PET-MAD-S 1.6 (machine-learned potential) predicts that In3Al3PAs5 (Cm) has a bulk modulus B of 63 GPa.

PET-OMAD-S (machine-learned potential) gives Sn2STe (R-3m) (on the lattice of Pb2STe) a bulk modulus B of 37 GPa.

optB88-vdW gives HgCd3S3Se (P3m1) a bulk modulus B of 51 GPa.

SevenNet-0 (machine-learned potential) gives ordered Sn0.25Ge0.75Se (Cmmm) a bulk modulus B of 60 GPa.